Simulation summary

tetragonal ordered NaBeAs0.5P0.5 (space group P4mm) by r²SCAN → V/N 16.4 Å^3/atom
tetragonal LaPtI (space group P4/nmm) by GGA-PBE → V/N 33.1 Å^3/atom
monoclinic SbHCl2 (space group P21/m) by r²SCAN+D4 → E_f -0.63 eV atom⁻¹
trigonal Ba3Ag3Bi2Sb (space group P3m1) by HSE → computed energy gap 0.07 eV